Zr2GaN (space group R-3m) by HSE06 -> compression modulus 155 GPa
Mg6S4TeSe (space group P1) by PET-MAD-S 1.6 (machine-learned potential) -> compression modulus 52 GPa
Zn6Ag5Au (space group C2/m) by PET-MAD-S 1.6 (machine-learned potential) (remark: doubtful) -> compression modulus 93 GPa
Nb2MoWSe8 (space group Pmm2) by rVV10 -> compression modulus 48 GPa